DFT results

A surface Si atom (bonded to 3 Co and 2 Si, and to N of the adsorbate; 0.1 Å above the adsorbate-free surface's top heavy atom; one of 3 alike) beside intact adsorbed HfCp(NMe2)3 on Si-terminated bare CoSi₂(111) surface (outermost trilayer Si-Co-Si) (at a coverage of 0.91/nm²) was studied in RPBE ΔSCF on r²SCAN+rVV10 geometries (remark: its lab check passed, but had no case like this; partly dissociated, with a bond stretched by over 18%), where its BE(Si 2p3/2) relative to the Fermi edge with single-line experimental calibration equals 99.47 eV and its ΔE_B(Si 2p3/2) relative to the substrate line equals -0.02 eV.
Within HSE06 ΔSCF on r²SCAN+rVV10 geometries, a Si atom (in Cl5Si2; bonded to 2 Cl and Si, and to O of the surface) of the adsorbed product of the step O-H* + Si2Cl6 → O-Si(SiCl3)Cl2* + HCl (SiCl3 = trichlorosilyl) on OH/H-terminated Ge(100)-(2×1) (one of each per dimer, all OH on the same side of the dimer row) (at a coverage of 0.78/nm²) (remark: its lab check passed, but had no case like this; the product may have lower forms) is found to have a Si 2p3/2 BE (vs. E_vac of the adsorbate-free surface, one-point calibration to experiment) of 107.39 eV.
A surface Si atom (bonded to 3 N, and to As of the adsorbate; 0.3 Å below the adsorbate-free surface's top heavy atom) beside reacted AsH3 (split into AsH (on N and Si), H (on Si) and H (on N)) on clean β-Si₃N₄(0001) surface (at a coverage of 0.67/nm²) was studied in r²SCAN ΔSCF on r²SCAN+rVV10 geometries (remark: its lab check passed, but had no case like this; the surface is metastable, as it has a lower form; other products may be lower), where its Si 2p3/2 BE (vs. E_vac of the adsorbate-free surface, one-point calibration to experiment) equals 106.61 eV, its ΔE_B(Si 2p3/2) relative to the substrate line equals -0.20 eV, its initial-state part of BE(Si 2p3/2) − BE(substrate Si 2p3/2) equals 0.07 eV and its Si 2p3/2 final-state shift vs. the substrate line equals -0.27 eV.
A Si atom (in Cl3Si; bonded to 3 Cl, and to Si of the surface) of the adsorbed product of the step Si-H* + SiCl4 → Si-SiCl3* + HCl on Si₀.₅Ge₀.₅(100)-(2×1):H with one H per dimer atom (at a coverage of 0.82/nm²) was studied in HSE06 ΔSCF on r²SCAN+rVV10 geometries (remark: its lab check passed, but had no case like this; one random arrangement of the alloy; the product may have lower forms), where its Si 2p3/2 BE (vs. E_vac of the adsorbate-free surface, one-point calibration to experiment) equals 107.05 eV and its ΔE_B(Si 2p3/2) relative to the substrate line equals 3.05 eV.
Within PBEsol ΔSCF on r²SCAN+rVV10 geometries, a surface Si atom (bonded to H, O and 2 Si; 1.4 Å below the adsorbate-free surface's top heavy atom; one of 2 alike) beside reacted GeCl4 (split into Cl3Ge (on Si) and Cl (on Si)) on OH/H-terminated Si(100)-(2×1) (one of each per dimer, all OH on the same side of the dimer row) (at a coverage of 0.85/nm²) (remark: its lab check passed, but had no case like this; the surface is metastable, as it has a lower form; includes a rearrangement of the slab; other products may be lower) is found to have a Si 2p3/2 BE (vs. E_vac of the adsorbate-free surface, one-point calibration to experiment) of 104.73 eV and a ΔE_B(Si 2p3/2) relative to the substrate line of 1.02 eV.
A surface Si atom (bonded to H, 4 Ni and Si; 0.1 Å above the adsorbate-free surface's top heavy atom) beside intact adsorbed AlHMe2 on clean NiSi(010) surface (indexed in Pnma with b as the shortest axis) (at a coverage of 0.89/nm²) was studied in RPBE ΔSCF on r²SCAN+rVV10 geometries (remark: its lab check passed, but had no case like this; the thin slab distorts; the surface is metastable, as it has a lower form; partly dissociated, with a bond stretched by over 18%; at best metastable, as a reacted form is lower), where its BE(Si 2p3/2) relative to the Fermi edge with single-line experimental calibration equals 99.54 eV and its ΔE_B(Si 2p3/2) relative to the substrate line equals -0.13 eV.
A Si atom (bonded to 4 F, and to O of the surface) of intact adsorbed SiF4 on hydroxylated monoclinic HfO2(001), with 7.6 bridging OH per nm² (coverage 0.95 per nm²) was studied in r²SCAN ΔSCF on r²SCAN+rVV10 geometries (remark: its lab check passed, but had no case like this), where its Si 2p3/2 BE (vs. E_vac of the adsorbate-free surface, one-point calibration to experiment) equals 108.75 eV.
Within HSE06 ΔSCF on r²SCAN+rVV10 geometries, a Si atom (bonded to 2 H and 2 N) of intact adsorbed SiH2(NHtBu)2 on dried amorphous SiO2, with strained, exposed Si and 1.4 free OH per nm² (coverage 0.69 per nm²) (remark: its lab check passed, but had no case like this; one small patch, and a learned potential made the glass; the surface is metastable, as it has a lower form) is found to have a Si 2p3/2 BE (vs. E_vac of the adsorbate-free surface, one-point calibration to experiment) of 107.88 eV and a ΔE_B(Si 2p3/2) relative to the substrate line of -0.97 eV.
A Si atom (bonded to 2 H and 2 N, and to 2 Cu of the surface) of intact adsorbed SiH2(NHtBu)2 on bare Cu(111) (coverage 0.67 per nm²) was studied in r²SCAN ΔSCF on r²SCAN+rVV10 geometries (remark: its lab check passed, but had no case like this), where its BE(Si 2p3/2) relative to the Fermi edge with single-line experimental calibration equals 100.88 eV.
Within RPBE ΔSCF on r²SCAN+rVV10 geometries, a Si atom (in a molecule with no bond to the surface; bonded to 3 H and N) of intact adsorbed SiH3(NiPr2) on pristine iridium (111) substrate (at a coverage of 0.98/nm²) (remark: its lab check passed, but had no case like this; at best metastable, as a reacted form is lower; the hole is probably overscreened in this small cell) is found to have a BE(Si 2p3/2) relative to the Fermi edge with single-line experimental calibration of 100.63 eV.
Within PBEsol ΔSCF on r²SCAN+rVV10 geometries, a Si atom (in Cl2HSi; bonded to H and 2 Cl, and to O of the surface) of reacted SiHCl3 (split into Cl2HSi (on O) and Cl (on La)) on hydroxylated h-La₂O₃(0001) with 10.0 OH nm⁻² (at a coverage of 0.83/nm²) (remark: its lab check passed, but had no case like this; one of several forms of this termination; the surface is metastable, as it has a lower form; other products may be lower; a little less sure, as it converged slowly) is found to have a Si 2p3/2 BE (vs. E_vac of the adsorbate-free surface, one-point calibration to experiment) of 106.22 eV.
Within PBEsol ΔSCF on r²SCAN+rVV10 geometries, a Si atom (in Cl3Si; bonded to 3 Cl, and to 2 N of the surface) of the adsorbed product of the step N-H* + SiCl4 → N-SiCl3* + HCl on AlN(101̄0) fully covered with Al-NH₂ and N-H groups (one NH₂ per top Al, one H per top N) (at a coverage of 1.08/nm²) (remark: its lab check passed, but had no case like this; the product may have lower forms) is found to have a Si 2p3/2 BE (vs. E_vac of the adsorbate-free surface, one-point calibration to experiment) of 106.15 eV.